Simulation summary

1. Al1 Mn5 in Cmmm: r2SCAN meta-GGA G-modulus 64 GPa, elastic modulus (E) 149 GPa
2. B2 Ni5 O10 Zr1 in Pmc2_1: r²SCAN+U G-modulus 70 GPa, elastic modulus (E) 185 GPa